{"formula": "O8 P2 Sn1 Zr1", "sg": "No. 12", "xc": "r2SCAN shifted to the HSE06 gap", "n(0)": 1.84, "optical permittivity ε_opt": 3.38, "589 nm refractive index": 1.88, "zero-frequency electronic birefringence Δn(0)": 0.080, "Δn at 589 nm": 0.087, "ν_d": 32}
{"formula": "NdOs₄P₁₂ (neodymium osmium phosphide)", "sg": "No. 204", "xc": "DFT-r2SCAN", "interband imaginary permittivity ε″ at 0.5 eV": 21, "interband imaginary permittivity ε″ at 0.75 eV": 9.6, "interband imaginary permittivity ε″ at 1 eV": 4.7, "interband imaginary permittivity ε″ at 1.25 eV": 4.3, "interband imaginary permittivity ε″ at 1.5 eV": 4.1, "interband imaginary permittivity ε″ at 2 eV": 13}